Calculated properties

When non-crystalline ZnO–Ga2O3–WO3 (83 mol% ZnO, 6.4 mol% Ga2O3, 10.6 mol% WO3) is calculated with r²SCAN+rVV10 (remark: a learned potential made the glass; this method failed its lab check; its conductivities tend to be low), the κAF(600 K) is 0.804 W m-1 K-1.
We ran r²SCAN+rVV10 on non-crystalline (HfO2)0.503(Ta2O5)0.227(GeO2)0.27 (remark: a learned potential made the glass; this method failed its lab check; its conductivities tend to be low) and found that its κAF(100 K) is 0.359 W m-1 K-1, its κAF(150 K) is 0.482 W m-1 K-1, its κAF(200 K) is 0.573 W m-1 K-1, its κAF(250 K) is 0.641 W m-1 K-1, its κAF(400 K) is 0.759 W m-1 K-1 and its κAF(500 K) is 0.798 W m-1 K-1.